DFT results

formula & symmetry & method & result \\
\hline
CuNi2Co3 & P4mm, #99 & DFT-PBEsol & magnetization M 1.0 Bohr magnetons per atom \\
AgCo4Ti3 & R-3m, #166 & DFT-r2SCAN & bulk modulus 192 GPa \\